Q: What does DFT (r2SCAN) give for Cu2InGaTe4 (I-4) (+2.25% biaxial strain in the (110) plane)?
A: The energy difference ΔE with respect to the unstrained lattice is 8.805 meV/atom and the average of the two in-plane principal stresses (tension taken as positive) is 2.128 GPa.

Task: estimate the PBEsol+DMFT result for tetragonal RhTaO₄ (I4₁md).
Answer: maximum long-time d-shell magnetic moment in the paramagnetic phase 0.046 Bohr magnetons

Task: estimate the PET-OMAD-S (machine-learned potential) result for triclinic Mg₄Hg₂TeS₅ (P1).
Answer: V/N 24.8 Å³ per atom

Q: What does hybrid DFT (HSE06) give for orthorhombic AlHI (Immm) (same cell size and shape as InHI)?
A: The calculated Eg (direct) is 2.114 eV.

Q: What does HSE06+D3 give for tetragonal VF₅ (P4/n) (external pressure of 3 GPa) (remark: without LO-TO splitting)?
A: The highest Γ-point phonon frequency is 808 cm-1.

Task: estimate the DFT-PBEsol result for trigonal Pb₂SnS₂Te (P3̄m1) (+2.4% axial strain along [0001] at fixed cross-section).
Answer: energy difference ΔE with respect to the unstrained lattice 3.458 meV/atom and axial stress under uniaxial loading (tensile positive) 1.774 GPa

Q: What does PBEsol+DMFT give for tetragonal MnGa₂O₄ (I4̄)?
A: The maximum long-time d-shell magnetic moment in the paramagnetic phase is 4.841 Bohr magnetons and the max. instantaneous d moment is 4.857 Bohr magnetons.

Task: estimate the SevenNet-l3i5 (machine-learned potential) result for tetragonal BaSrO₂ (P4/mmm) (remark: doubtful: the cell and its end members may not have kept one structure).
Answer: energy relative to the composition-weighted average of BaO and SrO in their Fm3̄m forms 57.77 meV/atom

Task: estimate the rev-vdW-DF2 result for orthorhombic GeTe (Cmcm).
Answer: calculated band-gap energy 0.00 eV
In experiments on GeTe (amorphous), the optical gap is 0.7 eV (298 K, Tauc gap).

Q: What does r2SCAN-L give for orthorhombic Sc₄PAs₃ (Cmmm) (uniaxial strain ∥ [010]: +3%)?
A: The mean density of states in a window of roughly ±0.2 eV centred on EF is 0.109 states/eV per atom.

Q: What does DFT (r2SCAN) give for Ca2AuZn3 (Cm)?
A: The electron-phonon interaction constant lambda is 0.447 and the mean free path le of conduction electrons at 300 K is 5.680 nm.

Task: estimate the DFT-PBEsol result for Zr3TiZn2N2 (Pm).
Answer: calculated band-gap energy 0.00 eV